Calculated properties

CoNiSi4 (space group #166), uniaxial strain ∥ [0001]: +0.75% | PBE | calculated bandgap: 0.00 eV
Ba2NbO6Sc (space group #123), uniaxial ε_[110] = +3%, ε_⊥ = 0 | PBEsol | E_strain: 10.39 meV/atom | uniaxial stress (tension positive): 8.235 GPa
ordered Hf0.5Zr0.5O2 (space group #115) | PBE | stiffness matrix element C11: 350.6 GPa | stiffness matrix element C12: 220.6 GPa | stiffness matrix element C13: 55.07 GPa | stiffness matrix element C33: 264.1 GPa | stiffness matrix element C44: -2.75 GPa
ReSSe3Sn (space group #156) | PBE+D3(BJ) | atomic volume: 21.6 Å^3/atom
Cs2CdSnCl6 (space group P4/mmm) | HSE06@PBE | calculated E_g^dir: 1.847 eV
ilmenite-type MgSnO3 (space group R-3) | PBEsol (remark: doubtful: it includes the strain energy of another functional's geometry) | heat of formation: -2.23 eV atom⁻¹
C2K2Pt (space group #164) | PBE (remark: doubtful) | ε(0): 13.9
ordered Hf2In0.5Al0.5C (space group #187) | r2SCAN | electronic DOS in a window of about ±0.2 eV centered on the Fermi energy: 0.257 states/eV per atom
C15 TaV2 | PBEsol | density of states at the Fermi level: 1.925 states/eV per atom
Ba2S6SnZr (space group #123) | MACE-MPA-0 (machine-learned potential) | heat of formation: -1.36 eV atom⁻¹
HfWTi2O8 (space group C222), +3% biaxial strain in the (001) plane | PBEsol | atomic volume: 12.6 Å^3/atom
cubic perovskite Br3CsPb, biaxially strained by -0.75% in the (001) plane | LAK | m_e*: 0.25 m₀
CoMnO6Pt2 (space group #65) | PBE+U | max. atomic spin moment m_s: 4.620 μB
AlB3N4 (space group #12), biaxially strained by +1% in the (001) plane | rVV10 | longest center-to-vertex distance in the N coordination polyhedron: 1.579 angstrom | ε_⊥ (normal to the (001) plane): 0.394 %
Ag3Co3Sn2 (space group R-3m) | r2SCAN (remark: doubtful: it includes the strain energy of another functional's geometry) | heat of formation: 0.28 eV atom⁻¹
CHfN2Zr2 (space group #139) | SevenNet-l3i5 (machine-learned potential) | heat of formation: -1.52 eV atom⁻¹
Al3NiW (space group #107), under 5 GPa pressure | PBE | volumetric strain: -3.152 %
AgMn6N2Zn (space group #123), uniaxial ε_[110] = +3%, ε_⊥ = 0 | LDA | electronic DOS in a window of about ±0.2 eV centered on the Fermi energy: 0.988 states/eV per atom | spin polarization P close to the Fermi level: -16.84 % | max. atomic spin moment m_s: 2.736 μB | E_strain: 11.32 meV/atom | uniaxial stress (tension positive): 11.22 GPa
Au3Ge (space group #225), under 15 GPa pressure | revTPSS | calculated bandgap: 0.00 eV
GeHfO8Si2 (space group #160) | PBE | atomic volume: 21.2 Å^3/atom
AlTa (space group #221) | MACE-MPA-0 (machine-learned potential) | ΔE relative to the CuPt-type structure: 179.0 meV/atom
AsFeSb (space group #31), biaxially strained by -0.5% in the (001) plane | PET-OMAD-S (machine-learned potential) | lowest zone-center optical phonon frequency (negative if imaginary): 94.53 cm⁻¹
AuBi2NiSn6 (space group #5), biaxially strained by -2.25% in the (010) plane | PBEsol | calculated bandgap: 0.00 eV
Ba3HfO9Ti2 (space group #25), biaxially strained by -0.8% in the (001) plane | PBE | atomic volume: 13.7 Å^3/atom